Simulation summary

According to B2GP-PLYP-D3(BJ)//ωB97X-D3(BJ), the electron-impact fragmentation of CoFCl gas into the cation CoF⁺ and the atomic anion Cl⁻ (remark: not checked against measurements) has a 0 K thermochemical threshold energy of 9.42 eV.

According to r²SCAN+rVV10 with PBEsol's Born charges and ε∞, rutile TiO2 codoped with 1 Sb_Ti and 1 N_O per 8 f.u. (energetically preferred among the configurations studied, no residual stress, space group No. 44 (Imm2), a ≤ b (ideal rutile host axes), monodomain at 0 K with strain held fixed) (remark: this method missed its lab check; functionals disagree on how polar it is; undoped rutile TiO2 comes out much too soft) has a smallest principal component of the static permittivity tensor of 90.0, an intermediate principal component of the diagonalized static dielectric tensor of 130 and a largest principal static dielectric constant of 161.